DFT results

Within DFT (LDA), the (100) surface of Ni2Cu3 [C2/m] (3.6 Å film) is found to have a density of states within about 0.2 eV of the Fermi level of 1.121 states/eV per atom, a spin polarisation near the Fermi level of -54.36 % and a largest spin moment on one atom of 0.443 μB.
A (110) slab of BiNa (approximately 12 Å thick, {100} in cubic notation, with cadmium replacing the outermost sodium) was studied in PBE+rVV10L (remark: doubtful), where its density of states within about 0.2 eV of the Fermi level equals 0.354 states/eV per atom.
Within DFT (PBEsol), the (110) surface of tetrataenite (FeNi) (7.0 Å thick film) is found to have a density of states within about 0.2 eV of the Fermi level of 1.063 states/eV per atom, a spin polarisation near the Fermi level of -63.14 % and a largest spin moment on one atom of 2.876 μB.
A (110) slab of ScS (scandium monosulphide) (thickness ≈ 9 Å, La substituted for the outermost Sc) was studied in rVV10, where its density of states within about 0.2 eV of the Fermi level equals 0.755 states/eV per atom.
The (001) surface of FeB-type titanium monosilicide [Pnma] (10.0 Å thick film) was studied in BLYP, where its density of states within about 0.2 eV of the Fermi level equals 0.889 states/eV per atom.
The (101̄1) surface of IrPd [R3̄m] (9.5 Å thick film) was studied in DFT (PBE), where its density of states within about 0.2 eV of the Fermi level equals 1.404 states/eV per atom.
Within PBE+D4, As₂GaIn₂Sb [P3m1] is found to have a density of states within about 0.2 eV of the Fermi level of 0.068 states/eV per atom.
A (0001) slab of Hg₃Li (thickness ≈ 7 Å, Cu substituted for the outermost Hg) was studied in DFT (LDA) (remark: doubtful), where its density of states within about 0.2 eV of the Fermi level equals 0.317 states/eV per atom.
Within DFT (PBE), the (010) surface of In₂Ir [Fddd] (10.0 Å thick film) is found to have a density of states within about 0.2 eV of the Fermi level of 0.582 states/eV per atom.
Within DFT (r2SCAN), a (110) slab of Co₂MnSi (thickness ≈ 8 Å, Rh substituted for the outermost Co) is found to have a density of states within about 0.2 eV of the Fermi level of 0.413 states/eV per atom, a spin polarisation near the Fermi level of 17.81 % and a largest spin moment on one atom of 3.815 μB.
The (11-20) surface of MnNiSeTe [P3m1] (5.8 Å film) was studied in DFT (PBE) (remark: doubtful), where its density of states within about 0.2 eV of the Fermi level equals 0.555 states/eV per atom and its spin polarisation near the Fermi level equals 24.83 %.
Within vdW-DF-cx, the (111) surface of L12 Co₃Nb (10.3 Å thick film) is found to have a density of states within about 0.2 eV of the Fermi level of 1.447 states/eV per atom.
Within PW91, the (110) surface of Al₂CoRu [P4/mmm] (4.1 Å thick film) is found to have a density of states within about 0.2 eV of the Fermi level of 1.409 states/eV per atom.
The (110) surface of MnZn [Pm3̄m] (4.2 Å thick film) was studied in DFT (LDA) (remark: not the ground state), where its density of states within about 0.2 eV of the Fermi level equals 1.132 states/eV per atom, its spin polarisation near the Fermi level equals -60.10 % and its largest spin moment on one atom equals 2.810 μB.
Within vdW-DF2, the (110) surface of ReSi₄Ta [C2/m] (9.0 Å thick film) is found to have a density of states within about 0.2 eV of the Fermi level of 0.420 states/eV per atom.
The (110) surface of inverse Heusler Mn₂RuSi [F4̄3m] (8.1 Å thick film) was studied in DFT (r2SCAN), where its density of states within about 0.2 eV of the Fermi level equals 0.687 states/eV per atom, its spin polarisation near the Fermi level equals -0.23 % and its largest spin moment on one atom equals 3.669 μB.
The (100) surface of FeNi₃ [Pmmn] (6.0 Å thick film) was studied in DFT (r2SCAN), where its density of states within about 0.2 eV of the Fermi level equals 0.882 states/eV per atom, its spin polarisation near the Fermi level equals -69.75 % and its largest spin moment on one atom equals 3.158 μB.
Within DFT (r2SCAN), the (001) surface of body-centered tetragonal indium metal (15.7 Å thick film) is found to have a density of states within about 0.2 eV of the Fermi level of 0.451 states/eV per atom.
Within RPBE, the (001) surface of B20 NiSi [P213] (8.9 Å film) is found to have a density of states within about 0.2 eV of the Fermi level of 0.320 states/eV per atom.
As₂CuSn [I4̄2d] was studied in DFT (r2SCAN), where its density of states within about 0.2 eV of the Fermi level equals 0.539 states/eV per atom.
SiSn [R-3m] was studied in PW91, where its density of states within about 0.2 eV of the Fermi level equals 0.214 states/eV per atom.
WGe₂ (tungsten digermanide) [I4/mmm] was studied in DFT (PBE), where its density of states within about 0.2 eV of the Fermi level equals 0.299 states/eV per atom and its mean Fermi velocity equals 4.576 10⁵ m/s.
Within optB88-vdW, the (001) surface of HfMo₂Si₆ [C222] (13.0 Å thick film) is found to have a density of states within about 0.2 eV of the Fermi level of 0.394 states/eV per atom.
Within DFT (PBE), the (112̄0) surface of CdNiSnZn [P3m1] (8.4 Å thick film) (remark: doubtful) is found to have a density of states within about 0.2 eV of the Fermi level of 0.452 states/eV per atom.